crystal; case; theory; remark; quadrupole coupling C_Q of ¹⁷O [MHz]
glassy InGaZnO4; "O atom (bonded to 1 Ga and 2 Zn; to 1 Ga and 3 Zn without the defect; 2.68 Å from the defect) at an O vacancy (charge +2; the missing O was bonded to 1 Ga and 2 Zn; nearest metals Zn at 2.6 Å, Zn at 2.8 Å, Zn at 2.9 Å, Ga at 2.9 Å and Ga at 3.5 Å)"; HSE06 on r²SCAN geometries; "such values missed their lab check; a learned potential made the glass"; 4.78